First-principles data

Compound	Space group	System	Method	Remark	Surface energy [J m⁻²]
rhombohedral RuNi(11-20)	R-3m	film thickness 5.2 Å	CHGNet 0.3.0 (machine-learned potential)	-	1.9
trigonal HfWN2(10-10)	P-3m1	film thickness 5.0 Å	GGA-PBE	doubtful: it includes the strain energy of another functional's geometry	0.6
tetragonal KNi2Se2(100)	I4/mmm	film thickness 3.9 Å	LDA	doubtful: it includes the strain energy of another functional's geometry	0.5
TaGeC2	P63mc	(10-10) surface, 5.6 Å film	GGA-PBE	doubtful: it includes the strain energy of another functional's geometry	1.6
monoclinic ordered Ge0.5Si0.5O2(001)	P2_1/c	film thickness 4.7 Å	MACE-MPA-0+D3(BJ) (machine-learned potential)	-	1.3
monoclinic AuBiTe4(100)	P2/m	film thickness 11.7 Å	GGA-PBE	doubtful: it includes the strain energy of another functional's geometry	0.2
Ni2GeSi	P21/m	(001) surface, 11.5 Å film	GGA-PBE	-	1.3
orthorhombic ordered InTe0.5S0.5(100)	Pmn2_1	film thickness 8.4 Å	revTPSS	doubtful: it includes the strain energy of another functional's geometry	0.3
C54 TiSi2	Fddd	(001) surface, 6.4 Å film	GGA-PBEsol	doubtful: it includes the strain energy of another functional's geometry	2.3
CaFeCoP2	I-4m2	(100) surface, 7.6 Å film	r²SCAN	doubtful: it includes the strain energy of another functional's geometry	1.7
tetragonal ordered Rb0.5K0.5Cl(110)	P4/mmm	film thickness 9.4 Å	MACE-MPA-0 (machine-learned potential)	-	0.1
MnP-type ZrTe(001)	-	film thickness 7.0 Å	GGA-PBEsol	doubtful: it includes the strain energy of another functional's geometry	0.9
TiN(001)	-	film thickness 10.5 Å	r²SCAN	doubtful: it includes the strain energy of another functional's geometry	1.4
3R-CaSi2(11-20)	R-3m	film thickness 7.6 Å	GGA-PBEsol	-	1.2
orthorhombic ordered Sc0.8In0.2N(010)	Immm	film thickness 9.0 Å	LDA	doubtful: it includes the strain energy of another functional's geometry	1.4
tetragonal CdIn(110)	P4/nmm	film thickness 8.9 Å	PBE+D3	doubtful: it includes the strain energy of another functional's geometry	0.6